Computed values

Compound & Space group & System & Functional & Remark & Result \\
\hline
Al8Mo3 & C2/m & interstitial C next to a vacancy of Mo, vacancy on the 4i Mo site, in a hole beside the vacant site, cell with β = 101° & DFT-PBEsol & not checked against measurements & formation energy relative to the most stable C site in the extreme Al-rich limit, where a native defect has zero formation energy 0.41 eV; formation energy relative to the most stable C site in the extreme Mo-rich limit, where a native defect has zero formation energy 2.85 eV; E_f − E_f,min for C sites at mid-range chemical potentials 1.63 eV \\
tetragonal Al₃Zr & I4/mmm, #139 & complex of an Al monovacancy and an interstitial C atom, vacancy on the 4c Al site, D023 structure & RPBE & not checked against measurements & formation energy relative to the most stable C site in the extreme Al-rich limit, where a native defect has zero formation energy 1.49 eV; formation energy relative to the most stable C site in the extreme Zr-rich limit, where a native defect has zero formation energy 0.65 eV; E_f − E_f,min for C sites at mid-range chemical potentials 1.05 eV \\
cubic PtAl₂ & Fm3̄m, #225 & C incorporated on the Pt sublattice & RPBE & not checked against measurements; a lower pair with a displaced host atom isn't counted & formation energy relative to the most stable C site in the extreme Pt-rich limit, where a native defect has zero formation energy 0.10 eV \\